Computed values

Formula & Symmetry & experiment & Method & Density [g/cm³] & Energy above competing phases [meV/atom] \\
\hline
elemental sulfur (S) & I41/acd, no. 142 & S (α (orthorhombic), Fddd): density 2.086 g/cm³ (298 K) & r2SCAN+D4 & 2.02 & 51 \\